* TaPd (P4/nmm), As substituting for Pd, 1 in 16: HSE06 N(E) within ~0.4 eV of EF 0.445 states/eV per atom
* VWRu6 (P-6m2), W_Ru[0] (site 2 of 2), 24 atoms/cell: HSEsol N(E) within ~0.4 eV of EF 0.757 states/eV per atom
* Pt5Se6Te4 (P-3m1), Ga_Pt (next to 3 Se and 3 Te), 1 of 20 replaced: r²SCAN+SOC N(E) within ~0.4 eV of EF 0.297 states/eV per atom
* Zr5AlC2 (P-6m2), neutral Al vacancy, 32-atom cell: r²SCAN N(E) within ~0.4 eV of EF 0.564 states/eV per atom
* Y6SbP2S3 (C2/m), Te substituting for P, 25% Te: r²SCAN N(E) within ~0.4 eV of EF 0.337 states/eV per atom
* Cu2In (Fd-3m), Ga substituting for In, 1 in 8: r²SCAN (remark: doubtful) N(E) within ~0.4 eV of EF 0.267 states/eV per atom
* LaGe3 (R-3m), neutral He interstitial, 48-atom cell: AM05 N(E) within ~0.4 eV of EF 0.478 states/eV per atom
* YRuSi (P4/nmm): vdW-DF-cx N(E) within ~0.4 eV of EF 0.647 states/eV per atom
* Hf2ZrTaFe8 (P3m1), Y_Hf (next to 12 Fe, 3 Hf and 1 Ta), doped with 25% yttrium: rVV10 N(E) within ~0.4 eV of EF 1.027 states/eV per atom, spin polarisation near the Fermi level -9.40 %, total magnetic moment per cell 24.17 μB, maximum site-projected spin moment 1.877 μB
* MgZrPtPd (F-43m), Zn_Mg, 1 of 8 replaced: r²SCAN N(E) within ~0.4 eV of EF 0.564 states/eV per atom
* TaV5C6 (C2/m): r²SCAN N(E) within ~0.4 eV of EF 0.534 states/eV per atom
* Pd3Ge (Pnma): PBEsol N(E) within ~0.4 eV of EF 0.275 states/eV per atom
* Co7Al12 (P-1), Zn_Al (site 4 of 6), 1 of 24 replaced: PBEsol N(E) within ~0.4 eV of EF 0.620 states/eV per atom, spin polarisation near the Fermi level -4.55 %, total magnetic moment per cell 0.831 μB, maximum site-projected spin moment 0.246 μB
* Ta2BSe2, 2D form: optB88-vdW N(E) within ~0.4 eV of EF 0.343 states/eV per atom
* CoNi3Ge2Si2 (Amm2): HSE06 N(E) within ~0.4 eV of EF 0.143 states/eV per atom
* ScNi2Sb (Fm-3m): optB88-vdW N(E) within ~0.4 eV of EF 0.522 states/eV per atom
* Ti8HfVGe6 (I-42m): MVS N(E) within ~0.4 eV of EF 0.786 states/eV per atom
* PdNb2Se6 (C2/m), Sb_Se (site 2 of 3), 1 of 30 replaced: HSE06+D3(BJ) N(E) within ~0.4 eV of EF 0.178 states/eV per atom
* PtPdAl (Pnma), Hg_Al, 1 of 8 replaced: PBEsol N(E) within ~0.4 eV of EF 0.355 states/eV per atom
* RhNiAl2 (P4/mmm), neutral Rh-on-Al antisite (site 1 of 2), 24-atom cell: r²SCAN+rVV10 (remark: doubtful: the average over energy may be far from the value at the Fermi level itself, and can even change the other way) N(E) within ~0.4 eV of EF 0.486 states/eV per atom
* Mg2AuAg (P4/mmm), N_i[0], 32 atoms/cell: PBEsol N(E) within ~0.4 eV of EF 0.289 states/eV per atom
* CaAuCuGe2 (I-4m2), V_Cu[0], 25 atoms/cell: HSE06 N(E) within ~0.4 eV of EF 0.292 states/eV per atom
* YIrZn (Cmcm): r²SCAN N(E) within ~0.4 eV of EF 0.455 states/eV per atom
* Pd5Cu4 (I4/mmm), neutral Pd vacancy (next to 6 Cu and 6 Pd), 27-atom cell: HSE06 N(E) within ~0.4 eV of EF 0.410 states/eV per atom
* Ru4Rh3 (P63/m): r²SCAN N(E) within ~0.4 eV of EF 0.985 states/eV per atom
* YSc2Al (P4/mmm): r²SCAN+SOC N(E) within ~0.4 eV of EF 1.190 states/eV per atom
* Ba3InSb2O9 (P-3m1), V_Ba[0] (site 1 of 2), 45 atoms/cell: PBEsol N(E) within ~0.4 eV of EF 0.034 states/eV per atom
* Pd5AuAg2 (Pbam), Au_Pd[0] (site 1 of 3), 32 atoms/cell: HISS N(E) within ~0.4 eV of EF 0.500 states/eV per atom
* Ge3Bi2Te6 (Cm): r²SCAN N(E) within ~0.4 eV of EF 0.264 states/eV per atom
* Li3SrNb4O12 (Im-3), S substituting for O, 1 in 24: LDA N(E) within ~0.4 eV of EF 0.162 states/eV per atom
* Mn3Pt5 (P2/m): PBEsol N(E) within ~0.4 eV of EF 0.681 states/eV per atom, maximum site-projected spin moment 3.619 μB
* HfRh2Zn (P4/mmm), neutral Zn-on-Rh antisite, 32-atom cell: PBEsol N(E) within ~0.4 eV of EF 0.369 states/eV per atom